First-principles data

r2SCAN meta-GGA predicts that rhombohedral Li3Al2 (R-3m, no. 166) has a volume of 16.2 Å³/atom. r²SCAN+rVV10 predicts that rhombohedral Cs2Mg(TeO3)2 (R-3m, no. 166) has a density of 5.20 g/cm³ and a cohesive energy of 4.09 eV/atom. a learned potential, at 300 K with vibrations, on a structure that the potential relaxed and DFT didn't gives Pt2AlTaO8 (Cmm2) a volume at 300 K with vibrations by a learned potential of 10.53 Å³ per atom. r2SCAN meta-GGA gives trigonal Li2ThN2 (P-3m1, no. 164) a density of 7.00 g/cm³, an energy above competing phases of -114 meV/atom and a cohesive energy of 4.95 eV/atom. Experimentally, Li2ThN2 (P-3) has a density of 6.95 g/cm³ (X-ray density). GGA-PBE predicts that rhombohedral Tl2Sn2Se3 (R-3m, no. 166) has a theoretical band gap of 0.00 eV. HSE06 hybrid DFT gives orthorhombic La(CN2)F (Cmcm, no. 63) (remark: without LO-TO splitting) a highest zone-center phonon of 2106 cm-1. r2SCAN meta-GGA predicts that rhombohedral CaPb3Br8 (R-3m, no. 166) has an electronic permittivity of 4.14. r²SCAN+rVV10 gives hexagonal RbCuTe (P6_3/mmc, no. 194) a magnetic moment of 0.00 μB/atom.